Calculated properties

According to r²SCAN with semicore states, an O atom (bonded to 2 In and 2 Zn at 2.02 to 2.21 Å) in amorphous In-Ga-Zn oxide (In:Ga:Zn = 4:2:3) (defect-free, quenched sample 3) (remark: such values missed their lab check; a learned potential made the glass) has a nuclear quadrupole coupling constant C_Q of ¹⁷O of 1.58 MHz.
At the LAK on r²SCAN geometries level, an O atom (bonded to 2 Ga and 1 Zn; 3.11 Å from the defect) at interstitial H (charge -1; as H on metal; nearest metals Zn at 1.6 Å, Zn at 1.7 Å, Zn at 2.9 Å, Ga at 3.0 Å and Zn at 3.2 Å) in amorphous Ga-Zn oxide (Ga:Zn = 1:2) (remark: such values missed their lab check; a learned potential made the glass; usually not the lowest form at this charge; the sign means little, as η is near 1) shows a nuclear quadrupole coupling constant C_Q of ¹⁷O of 4.89 MHz.
According to r²SCAN, an O atom (bonded to 2 In and 2 Zn; to 1 In and 2 Zn without the defect; 1.89 Å from the defect) at an O vacancy (charge 0; the missing O was bonded to 1 In, 1 Ga and 2 Zn; nearest metals Zn at 1.7 Å, Zn at 1.7 Å, Ga at 1.7 Å, In at 2.4 Å and In at 3.4 Å) in amorphous InGaZnO4 (cooled at 270 K/ps) (remark: such values missed their lab check; a learned potential made the glass; includes a lasting rearrangement of the glass) has a nuclear quadrupole coupling constant C_Q of ¹⁷O of -2.06 MHz and a quadrupolar asymmetry parameter ηQ of 0.49.
According to r²SCAN, an O atom (bonded to 3 In and 1 Ga at 1.88 to 2.35 Å) (the higher in coupling of 2 such) in amorphous indium gallium oxide with an atomic In:Ga ratio of 2:1 (defect-free, melt-quenched sample 2) (remark: such values missed their lab check; a learned potential made the glass) has a nuclear quadrupole coupling constant C_Q of ¹⁷O of 3.38 MHz and a quadrupolar asymmetry parameter ηQ of 0.29.
According to r²SCAN, an O atom (bonded to 2 In and 2 Zn; 2.84 Å from the defect) at an O vacancy holding one H (charge +1; as H on metal; the missing O was bonded to 1 In and 3 Zn; nearest metals Zn at 1.9 Å, Zn at 1.9 Å, Zn at 2.5 Å, In at 2.7 Å and In at 3.3 Å) in amorphous indium zinc oxide with an atomic In:Zn ratio of 1:3 (remark: such values missed their lab check; a learned potential made the glass; the structure isn't a minimum in HSE06) has a nuclear quadrupole coupling constant C_Q of ¹⁷O of -2.21 MHz and a quadrupolar asymmetry parameter ηQ of 0.31.
According to r²SCAN, an O atom (bonded to 1 In, 1 Ga and 1 Zn; 3.86 Å from the defect) at interstitial H (charge -1; as a hydroxyl; nearest metals Ga at 2.4 Å, Zn at 2.7 Å, Ga at 2.8 Å, Zn at 2.8 Å and Zn at 3.0 Å) in amorphous In-Ga-Zn oxide (In:Ga:Zn = 3:1:1) (remark: such values missed their lab check; a learned potential made the glass; it may ionize in a larger cell; metals trap two of the electrons, and in HSE06 such forms are almost never as stable as charge +1; includes a lasting rearrangement of the glass) has a nuclear quadrupole coupling constant C_Q of ¹⁷O of 3.89 MHz and a quadrupolar asymmetry parameter ηQ of 0.57.
According to r²SCAN, an O atom (bonded to 2 In and 2 Zn; 2.77 Å from the defect) at an O vacancy (charge +2; the missing O was bonded to 3 In and 1 Ga; nearest metals In at 2.3 Å, In at 2.3 Å, Ga at 2.5 Å, In at 2.6 Å and In at 3.4 Å) in amorphous InGaZnO_x (In/Ga/Zn molar ratio 5/1/3) (remark: such values missed their lab check; a learned potential made the glass; the sign means little, as η is near 1) has a nuclear quadrupole coupling constant C_Q of ¹⁷O of 2.41 MHz and a quadrupolar asymmetry parameter ηQ of 0.90.
At the HSE06 on r²SCAN geometries level, an O atom (bonded to 1 In and 3 Zn; 3.18 Å from the defect) at interstitial H (charge -1; as a hydroxyl; nearest metals Zn at 2.3 Å, Zn at 2.3 Å, In at 2.5 Å, Zn at 2.6 Å and Zn at 2.6 Å) in amorphous indium zinc oxide with an atomic In:Zn ratio of 1:5 (remark: such values missed their lab check; a learned potential made the glass; it may ionize in a larger cell; metals trap two of the electrons, and in HSE06 such forms are almost never as stable as charge +1; includes a lasting rearrangement of the glass) shows a nuclear quadrupole coupling constant C_Q of ¹⁷O of 2.59 MHz.
At the LAK on r²SCAN geometries level, an O atom (bonded to 1 In and 2 Ga; 3.84 Å from the defect) at an O vacancy holding one H (charge +1; as H on metal; the missing O was bonded to 3 Ga; nearest metals Ga at 1.8 Å, Ga at 2.0 Å, Ga at 2.1 Å, Ga at 2.8 Å and Ga at 3.4 Å) in amorphous InGaZnO_x (In/Ga/Zn molar ratio 1/4/1) (remark: such values missed their lab check; a learned potential made the glass) shows a nuclear quadrupole coupling constant C_Q of ¹⁷O of 3.77 MHz.
According to LAK on r²SCAN geometries, an O atom (bonded to 2 In and 1 Ga; to 2 In and 2 Ga without the defect; 3.24 Å from the defect) at an O vacancy (charge 0; the missing O was bonded to 2 In and 1 Ga; nearest metals In at 1.6 Å, In at 1.8 Å, Ga at 2.8 Å, In at 3.2 Å and In at 3.9 Å) in amorphous In-Ga-Zn oxide (In:Ga:Zn = 4:1:1) (remark: such values missed their lab check; a learned potential made the glass; includes a lasting rearrangement of the glass) has a nuclear quadrupole coupling constant C_Q of ¹⁷O of 4.33 MHz.
At the r²SCAN with semicore states level, an O atom (bonded to 4 In at 2.08 to 2.59 Å) in amorphous In₂O₃ (a-In₂O₃) (defect-free, melt-quenched sample 3) (remark: such values missed their lab check; a learned potential made the glass) shows a nuclear quadrupole coupling constant C_Q of ¹⁷O of -3.19 MHz.
According to LAK on r²SCAN geometries, an O atom (bonded to 1 In and 3 Zn; 2.88 Å from the defect) at an O vacancy (charge +2; the missing O was bonded to 1 In and 3 Zn; nearest metals Zn at 2.0 Å, Zn at 2.2 Å, In at 2.4 Å, Zn at 2.7 Å and Zn at 3.3 Å) in amorphous indium zinc oxide with an atomic In:Zn ratio of 1:2 (remark: such values missed their lab check; a learned potential made the glass; includes a lasting rearrangement of the glass) has a nuclear quadrupole coupling constant C_Q of ¹⁷O of -2.18 MHz.